Computed values

Within transition-state theory on RPBE//r²SCAN+rVV10, the reaction O-ZnMe* + O3 → O-Zn(OOOMe)* (oxidant's insertion; following O-H* + ZnMe2 → O-ZnMe* + CH4; the grafted Zn is bonded to one O of the surface) on α-cristobalite SiO2(101) with 4.9 single silanols per nm² (1.63 nm² cell) (remark: not checked against measurements; a spin crossing wasn't calculated; one determinant describes ozone poorly) is found to have a common logarithm of the barrier-crossing frequency per free site, in s⁻¹, from the gas at 1 Torr and 300 °C of -0.2 and a common logarithm of the barrier-crossing frequency per free site, in s⁻¹, from the gas at 1 Torr and 400 °C of 0.1.